GW (G₀W₀@PBE) run on ScInAl₂O₆ (space group P-3m1), 3 GPa finished: theoretical band gap = 4.86 eV
HSE06@PBE run on ordered In₀.₂₅Ga₀.₇₅Se₀.₅S₀.₅ (space group P3m1), -1% [11-20] uniaxial strain finished: theoretical band gap = 1.65 eV
r2SCAN meta-GGA run on CsCl-type TiRu, ε_biax = -2.4% in the (001) plane finished: theoretical band gap = 0.00 eV [measured: unstrained TiRu (B2, Pm-3m): band gap = 0 eV (a metal, no gap)]
DFT (PBE) run on ordered Zr₀.₂₅Ti₀.₇₅O₂ (space group Cmmm), biaxially strained by -2.4% in the (010) plane, cell otherwise fixed finished: theoretical band gap = 2.03 eV
HSE06@PBE run on ordered Mg₀.₅Zn₀.₅O (space group P4/mmm) finished: theoretical band gap = 3.51 eV [measured: Mg0.5Zn0.5O (alloy): band gap = 4.5 eV (film)]
DFT (PBEsol) run on CdTiBi₂ (space group R-3m) finished: theoretical band gap = 0.00 eV
DFT (PBEsol) run on InGa3PAs3 (space group Pm) (remark: doubtful: the gap is so narrow that the bands may be crossed or inverted) finished: theoretical band gap = 0.14 eV
PBE0@PBE run on 2H-tungsten diselenide, biaxially strained by +3% in the (0001) plane, cell otherwise fixed finished: theoretical band gap = 1.95 eV [measured: WSe2 (P63/mmc): band gap = 1.2 eV (n-type)]